According to DFT-r2SCAN, N on O's site next to interstitial Cu in monoclinic HfO2 (P21/c) (charge 0, on the O site with 4 Hf at 2.14 to 2.25 Å) has a Bader atomic charge at a single O site (distance to defect centre: 5.3 Å) of -1.35 e.
According to DFT-r2SCAN, a complex of O-site Cl and Al-site Zn in alpha-Al2O3 (charge 0) has a Bader atomic charge at a single O site (distance to defect centre: 4.3 Å) of -1.68 e, a Bader atomic charge at a single O site (distance to defect centre: 4.8 Å) of -1.68 e and a Bader atomic charge at a single O site (distance to defect centre: 5.0 Å) of -1.68 e.
According to DFT-r2SCAN, Hf-site Sr in ordered Hf0.5Zr0.5O2 (Pc) (polar orthorhombic phase, Hf and Zr in alternate (001) planes, charge 0) has a Bader atomic charge at a single O site (distance to defect centre: 3.4 Å) of -1.31 e, a Bader atomic charge at a single O site (distance to defect centre: 3.5 Å) of -1.32 e, an average net Bader charge of 4 zirconium atoms at a distance of 3.6 Å from the defect centre of 2.67 e, a Bader atomic charge at a single Hf site (distance to defect centre: 3.6 Å) of 2.66 e, a Bader atomic charge at a single Hf site (distance to defect centre: 3.7 Å) of 2.63 e and a Bader atomic charge at a single O site (distance to defect centre: 4.1 Å) of -0.75 e.
At the DFT-r2SCAN level, a complex of Ga-site In and Ga-site In in beta-Ga2O3 (C2/m) (charge 0, on the Ga site with 6 O at 1.94 to 2.07 Å, atom: O with 2 Ga at 1.86 to 2.06 Å and 2 In at 2.16 to 2.20 Å, 2.2 Å from the defect) shows a ground-state partial charge on oxygen from Bader analysis of -1.31 e and a change in O Bader charge relative to the perfect crystal of 0.00 e.
At the DFT-r2SCAN level, a complex of Si-site Hf and the O vacancy in α-quartz SiO2 (charge +2) shows a Bader atomic charge at a single O site (distance to defect centre: 4.7 Å) of -1.65 e, a Bader atomic charge at a single O site (distance to defect centre: 4.9 Å) of -1.62 e, a Bader atomic charge at a single O site (distance to defect centre: 5.0 Å) of -1.61 e, an average net Bader charge of 2 silicon atoms at a distance of 5.8 Å from the defect centre of 3.21 e and a Bader atomic charge at a single O site (distance to defect centre: 7.2 Å) of -1.61 e.
At the r2SCAN on r2SCAN+rVV10 geometries level, a surface O atom (bonded to 2 La, and to Hf of the adsorbate; 0.2 Å below the adsorbate-free surface's top heavy atom) beside the adsorbed product of the step O-Hf(NMe2)3* + H2O → O-Hf(NMe2)2(OH)* + HNMe2 (earlier: Hf(NMe2)4 binds at O-H and loses NMe2 as HNMe2) on hydroxylated hexagonal La2O3(0001) (10.0 OH/nm²) (coverage 0.83 per nm²) (remark: one of several forms of this termination; the surface is metastable, as it has a lower form; the product may have lower forms) shows an initial-state Bader charge of O (no core hole) of -1.32 e.